First-principles data

compound, symmetry, case, theory, remark, result
VGeSb, -, "(100)-oriented slab, about 7 Å thick (on the ordered crystal's own axes), with Ta for the outermost V", PBEsol, -, avg. NN distance rNN 2.659 Å; height difference Δz between the highest and lowest atoms 5.668 Å; dNN between a substituted site and the rest of the film 2.575 Å
Al2InAs3, "Pmn21, #31", "(010) face, 12.4 Å film", HSE06, -, avg. NN distance rNN 2.488 Å; film thickness t from the outermost nuclear positions 10.63 Å; minimum distance between any two atoms 2.467 Å
PdAg8, I4/mmm, "(100) surface, 8.6 Å film", HSE06, doubtful: it includes the strain energy of another functional's geometry, specific surface energy 0.95 J/m2
CuAl2-type FeGe2, -, "Bi replacing Ge, 1 in 16", r2SCAN, -, density of states within about 0.4 eV of the Fermi energy 0.417 states/eV per atom; DOS spin polarization near EF -5.37 %; total magnetic moment per cell 14.7 μB; highest spin moment of any atom 2.156 μB
Co2Nb3TaSi4, "C2, #5", -, PET-OMat-S (machine-learned potential), -, heat of formation -0.69 eV atom⁻¹
AlInIr6, "P4/mmm, #123", "neutral Ir on the Al site, 32-atom cell, from the pure elements", PBEsol, -, defect formation enthalpy ΔHf 0.60 eV
NiRuY2, "Fm-3m, #225", "neutral Y vacancy, 32-atom cell", PBEsol, -, density of states within about 0.4 eV of the Fermi energy 0.618 states/eV per atom
PtY2Si3, "P6/mmm, #191", "Ti replacing Y (next to 12 Si), 1 in 8", BEEF-vdW, doubtful, substitution energy E_sub 2.08 eV
Ca2B2SiO7, "P-421m, #113", "(100) face, 7.1 Å film", HSE06, -, avg. NN distance rNN 1.571 Å; film thickness t from the outermost nuclear positions 5.857 Å; minimum distance between any two atoms 1.313 Å
In5CoLa, "P4/mmm, #123", "Zr replacing La, 1 in 4", r2SCAN, -, substitution energy E_sub 1.18 eV
AgAu2Te4, "C2/c, #15", "neutral N interstitial, 28-atom cell", HISS, -, density of states within about 0.4 eV of the Fermi energy 0.298 states/eV per atom
La2Pt4Al3Si, P-4m2, "Ni substituting for Pt (site 1 of 3), 1 in 16", HSE06, -, substitution energy E_sub 1.59 eV
L21 SnNi2Nb, -, "(110) face, 10.8 Å film", PET-OMat-S (machine-learned potential), -, specific surface energy 1.31 J/m2
RuTiO3, "P21/m, #11", "Pt replacing Ti, 1 in 8", HSE06, -, calculated HOMO-LUMO gap 1.273 eV; total magnetic moment per cell 2 μB; highest spin moment of any atom 0.782 μB
Mo5V6Ti, "Cmmm, #65", "(010) face, 19.4 Å film", r2SCAN, -, WF 4.73 eV
perovskite TaKO3, -, "Cd replacing K, 1 in 8", PBEsol, doubtful, substitution energy E_sub 3.55 eV